compound  space group  case  theory  remark  result
clean copper (100) surface  -  ordered monolayer of the phosphonic acid C4H11O3P (R-PO(OH)2 → RPO3H* + ½ H2, R = butyl)  BEEF-vdW on rev-vdW-DF2 geometries  this kind of calculation missed its lab check; at one density or more, a proton has passed between the heads, so the equation gives their average form  surface coverage that minimizes the energy per molecule (out of 3.94, 4.51 and 5.26) 4.51 molecules/nm²
V_O in a-InGaZnO4 (cooling rate 270 K/ps)  -  Fermi level at the conduction band edge, relative to ½O2  DD-PBE0  a learned potential made the glass; not checked against measurements  σ(E_f,min + Em,LR) over samples, q = +2 0.21 eV
α-cristobalite SiO2(101) at a hydroxyl coverage of 4.9 nm⁻² (one OH per silanol Si)  -  reaction O-H* + AlMe2(OiPr) → O-AlMe2* + iPrOH (first ligand exchange), 1.63 nm² supercell  RPBE//r2SCAN+rVV10  not checked against measurements  E_ads before reaction (negative = bound) -0.31 eV; overall reaction energy ΔE (isolated reactants → isolated products) -0.36 eV; energy of reaction ΔEr at the most favourable site studied (reactants and products both separated) -0.52 eV; reaction energy from isolated reactants to adsorbed products (before desorption) -0.95 eV; gaseous product desorption energy 0.58 eV
NiSi2  Fm-3m  free-standing 0.81 nm diameter [110] nanowire, 15 atoms per repeat, as Ni5Si10, 300 K, current along the wire  RPBE on rescaled r2SCAN geometries  not checked against measurements; run without spin, though it may be magnetic  ballistic electrical conductance for a chemical potential shift of -0.2 eV 3.00 G₀; ballistic electrical conductance for a chemical potential shift of -0.1 eV 3.03 G₀; ballistic electrical conductance for a chemical potential shift of +0.1 eV 5.43 G₀; ballistic electrical conductance for a chemical potential shift of +0.2 eV 4.96 G₀